Computed values

HSE06 on r²SCAN geometries gives an O atom (neighbours Zn at 2.08 Å (which has 4 O), In at 2.15 Å (6 O), In at 2.18 Å (6 O), In at 2.23 Å (6 O); 2.7 Å from the defect) at an O vacancy (charge +2; the missing O was bonded to 1 Ga and 3 Zn; nearest metals Zn at 2.4 Å, Zn at 2.5 Å, Zn at 2.6 Å, Ga at 2.7 Å and In at 3.1 Å) in amorphous InGaZnO_x (In/Ga/Zn molar ratio 3/2/1) (remark: such values missed their lab check; a learned potential made the glass) a nuclear quadrupole coupling constant C_Q of ¹⁷O of -2.36 MHz and a η (EFG) of 0.21.
r²SCAN gives an O atom (bonded to 2 In and 1 Zn; 3.99 Å from the defect) at an O vacancy holding one H (charge -1; as H on metal; the missing O was bonded to 4 In; nearest metals In at 1.7 Å, In at 1.9 Å, In at 2.6 Å, In at 2.6 Å and In at 4.0 Å) in amorphous InGaZnO_x (In/Ga/Zn molar ratio 10/1/1) (remark: such values missed their lab check; a learned potential made the glass; it may ionize in a larger cell; metals trap two of the electrons, and in HSE06 such forms are almost never as stable as charge +1) a nuclear quadrupole coupling constant C_Q of ¹⁷O of 2.94 MHz and a η (EFG) of 0.57.
LAK on r²SCAN geometries gives an O atom (bonded to 1 In and 2 Ga; 2.91 Å from the defect) at an O vacancy (charge 0; the missing O was bonded to 3 Ga; nearest metals Ga at 1.6 Å, Ga at 1.7 Å, Ga at 2.3 Å, Ga at 2.9 Å and Ga at 3.1 Å) in amorphous InGaO_x (In/Ga = 1/2) (remark: such values missed their lab check; a learned potential made the glass) a nuclear quadrupole coupling constant C_Q of ¹⁷O of 5.51 MHz.
r²SCAN gives an O atom (bonded to 4 Zn; 3.06 Å from the defect) at interstitial H (charge +1; as a hydroxyl; nearest metals Ga at 2.4 Å, Zn at 2.5 Å, Zn at 2.5 Å, Zn at 2.7 Å and Zn at 2.7 Å) in amorphous GaZnO_x (Ga/Zn = 1/2) (remark: such values missed their lab check; a learned potential made the glass; includes a lasting rearrangement of the glass) a nuclear quadrupole coupling constant C_Q of ¹⁷O of -1.62 MHz and a η (EFG) of 0.76.
r²SCAN gives an O atom (bonded to 3 In; 3.54 Å from the defect) at interstitial H (charge -1; as H on metal; nearest metals Ga at 1.7 Å, In at 1.9 Å, Zn at 2.8 Å, Zn at 2.9 Å and Zn at 3.2 Å) in amorphous In-Ga-Zn oxide (In:Ga:Zn = 1:1:2) (remark: such values missed their lab check; a learned potential made the glass; usually not the lowest form at this charge) a nuclear quadrupole coupling constant C_Q of ¹⁷O of 5.84 MHz and a η (EFG) of 0.34.
HSE06 on r²SCAN geometries predicts that an O atom (bonded to 4 In; 2.29 Å from the defect) at an O vacancy holding two H (charge +2; as one H on metal and a hydroxyl; the missing O was bonded to 3 In and 1 Ga; nearest metals In at 2.1 Å, Ga at 2.2 Å, In at 2.2 Å, In at 2.5 Å and In at 3.4 Å) in amorphous In-Ga oxide (In:Ga = 3:1) (remark: such values missed their lab check; a learned potential made the glass; the sign means little, as η is near 1) has a nuclear quadrupole coupling constant C_Q of ¹⁷O of -2.06 MHz.
r²SCAN predicts that an O atom (bonded to 1 In, 1 Ga and 2 Zn; 2.36 Å from the defect) at interstitial H (charge -1; as H on metal; nearest metals Zn at 1.6 Å, Zn at 1.9 Å, Zn at 2.7 Å, Ga at 2.9 Å and Zn at 3.3 Å) in amorphous In-Ga-Zn oxide (In:Ga:Zn = 1:3:6) (remark: such values missed their lab check; a learned potential made the glass; usually not the lowest form at this charge; includes a lasting rearrangement of the glass) has a nuclear quadrupole coupling constant C_Q of ¹⁷O of 4.05 MHz and a η (EFG) of 0.53.
LAK on r²SCAN geometries gives an O atom (bonded to 3 In and 1 Zn; 2.93 Å from the defect) at interstitial H (charge -1; as H on metal; nearest metals Zn at 1.6 Å, In at 1.9 Å, Zn at 2.2 Å, In at 3.2 Å and In at 3.2 Å) in amorphous InZnO_x (In/Zn = 1/1) (remark: such values missed their lab check; a learned potential made the glass; usually not the lowest form at this charge) a nuclear quadrupole coupling constant C_Q of ¹⁷O of 2.25 MHz.
r²SCAN gives an O atom (bonded to 3 In at 2.08 to 2.16 Å) in amorphous InZnO_x (In/Zn = 1/2) (defect-free, quenched sample 5) (remark: such values missed their lab check; a learned potential made the glass) a nuclear quadrupole coupling constant C_Q of ¹⁷O of 4.94 MHz and a η (EFG) of 0.23.
LAK on r²SCAN geometries predicts that an O atom (bonded to 1 Ga and 2 Zn; 3.71 Å from the defect) at an O vacancy (charge +2; the missing O was bonded to 1 Ga and 2 Zn; nearest metals Zn at 2.5 Å, Zn at 2.5 Å, Ga at 2.8 Å, Ga at 3.1 Å and Ga at 3.4 Å) in amorphous GaZnO_x (Ga/Zn = 1/1) (remark: such values missed their lab check; a learned potential made the glass; includes a lasting rearrangement of the glass) has a nuclear quadrupole coupling constant C_Q of ¹⁷O of 3.93 MHz.
HSE06 on r²SCAN geometries gives an O atom (bonded to 1 In, 1 Ga and 1 Zn; 3.11 Å from the defect) at interstitial H (charge -1; as a hydroxyl; nearest metals Zn at 2.6 Å, Zn at 2.6 Å, In at 2.6 Å, In at 2.8 Å and In at 2.8 Å) in amorphous InGaZnO_x (In/Ga/Zn molar ratio 2/1/3) (remark: such values missed their lab check; a learned potential made the glass; it may ionize in a larger cell; metals trap two of the electrons, and in HSE06 such forms are almost never as stable as charge +1; includes a lasting rearrangement of the glass) a nuclear quadrupole coupling constant C_Q of ¹⁷O of 5.30 MHz.
r²SCAN predicts that an O atom (bonded to 1 Ga and 2 Zn; 3.47 Å from the defect) at interstitial H (charge -1; as H on metal; nearest metals Ga at 1.6 Å, Ga at 3.3 Å, Ga at 3.4 Å, Ga at 3.5 Å and Ga at 3.5 Å) in amorphous Ga-Zn oxide (Ga:Zn = 2:1) (remark: such values missed their lab check; a learned potential made the glass; usually not the lowest form at this charge) has a nuclear quadrupole coupling constant C_Q of ¹⁷O of 5.31 MHz and a η (EFG) of 0.65.